{"formula": "zincblende GaAs", "sg": "No. 216", "case": "Te_As-Si_As associate, charge 0, Cs symmetry", "xc": "RPBE at r2SCAN's lattice", "mean distance from Si to 4 Ga neighbours (for the defect's Si, 64-site cell, one k-point) [Å]": 2.360}